compound & symmetry & case & lab value & theory & remark & result \\
\hline
orthorhombic SnZrS4 & Imma & - & - & DFT-PBEsol & - & E_form -0.93 eV per atom \\
trigonal Ta2ZrC3 & P-3m1 & neutral H interstitial, 36 atoms per supercell, pure elements as reference & - & DFT-r2SCAN & - & formation energy E_f 1.11 eV \\
Cs4Au7Sn2 & R-3m & - & - & PET-OMat-S (machine-learned potential) & - & E_form -0.40 eV per atom \\
CuPt-ordered GaInAs2(11-20) & - & slab thickness = 12.5 Å & - & PBEsol+D3 & - & EA 4.02 eV \\
rhombohedral AlInN2(11-20) & R-3m & slab thickness = 4.6 Å & - & DFT (LDA) & doubtful: it includes the strain energy of another functional's geometry & surface energy γ 2.32 J/m^2 \\
wulfenite (PbMoO4) & I41/a & Nb substituting for Mo, 1 in 4 & - & DFT-r2SCAN & doubtful: the moment doesn't fit the electron count, so bands are partly filled on this k-mesh & theoretical largest energy gap near the Fermi level 2.474 eV; theoretical gap between the highest occupied and lowest unoccupied levels 0.000 eV \\
MoN & - & (11-20) slab, about 9 Å thick, with titanium in place of the outermost molybdenum & - & DFT-PBE & - & workfunction 3.74 eV \\
SrAgAs & P63/mmc & (11-20) surface, 6.7 Å film & - & DFT (LDA) & - & workfunction 4.26 eV \\
tetragonal Ti8N5 & P-4m2 & - & - & DFT-PBEsol & - & density of states within about 0.4 eV of the Fermi energy 0.554 states/eV per atom \\
monoclinic Bi4S3Se3 & C2/m & two-dimensional crystal, 1-layer slab & - & PBE+D3(BJ) & - & E_form -0.36 eV per atom \\
2H-SiC(10-10) & - & H-capped slab of thickness 8.0 Å & bulk SiC (2H, P63mc): band gap = 3.2 eV & HSE06@PBE & - & theoretical VBM–CBM gap 3.98 eV \\
rhombohedral GaInPAs(11-20) & R3m & slab thickness = 6.1 Å & - & DFT-HSE06 & - & theoretical lowest direct band-gap energy E_dir 1.138 eV \\
B2 AlCo(110) & Pm-3m & slab thickness = 8.1 Å & - & EAM (force field) & - & surface energy γ 2.84 J/m^2 \\
trigonal GaTlSeTe & P3m1 & two-dimensional crystal, 2 ML & - & PBE+D3(BJ) & doubtful & ionization energy 5.70 eV \\
monoclinic SrCsBr3 & Cm & - & - & GW (G0W0@PBE) & - & theoretical VBM–CBM gap 6.60 eV \\
tetragonal AlNiCo2(100) & I4/mmm & slab thickness = 3.6 Å & - & DFT-PBE & - & average nearest-neighbour interatomic distance 2.388 angstrom; z_max − z_min of the slab's atomic positions 2.119 angstrom; shortest interatomic distance 2.337 angstrom \\